hydroxylated hexagonal La2O3(0001) (10.0 OH/nm²), O atom (in HO2; bonded to O, and to 3 La of the surface) of the adsorbed product of the step OH* + H2O2 → OOH* + H2O, adsorbed at an areal density of 0.83/nm²
functional: r2SCAN ΔSCF on r2SCAN+rVV10 geometries
remark: not checked against measurements; one of several forms of this termination; the surface is metastable, as it has a lower form; the product may have lower forms
ΔEB^IS(O 1s) with respect to O bound to H and O in gaseous H2O2: -2.59 eV

bare monoclinic-phase HfO2 (-111) substrate, O atom (bonded to C, and to Hf of the surface; O-C 1.17 Å, O-surface Hf 2.45 Å; one of 2 alike) of intact adsorbed dicobalt hexacarbonyl tert-butylacetylene, adsorbed at an areal density of 0.76/nm²
functional: r2SCAN ΔSCF on r2SCAN+rVV10 geometries
remark: its lab check passed, but had no case like this; at best metastable, as a reacted form is lower
initial-state term of ΔEB(O 1s) relative to the substrate line: 2.47 eV

α-cristobalite SiO2(101) with 4.9 single silanols per nm², O atom (in C13H17O4Zr; bonded to 2 O) of the adsorbed product of the step O-Zr(MeCp)2(OMe)* + O3 → O-Zr(MeCp)(OMe)(MeCpO3)* (earlier: Zr(MeCp)2Me(OMe) binds at O-H and loses Me as CH4), coverage 0.61 per nm²
functional: r2SCAN ΔSCF on r2SCAN+rVV10 geometries
remark: not checked against measurements; the product may have lower forms
initial-state part of the O 1s shift (relative to O bonded to 2 O in gaseous O3): -4.33 eV